[r2SCAN] D022 NbPd3 (I4/mmm, no. 139), -2.4% (001) biaxial strain: mean Fermi velocity = 4.814 10⁵ m/s, energy relative to the unstrained cell = 18.47 meV/atom, mean in-plane stress, positive in tension = -8.410 GPa
[PBEsol] TaNiCo2 (P4/mmm): mean Fermi velocity = 2.359 10⁵ m/s, largest spin moment on one atom = 0.386 μB, magnetocrystalline anisotropy (positive for an easy axis) = -0.001 meV/atom, magnetocrystalline anisotropy per volume (positive for an easy axis) = -0.015 MJ/m³, orbital moment of the most magnetic element = 0.019 μB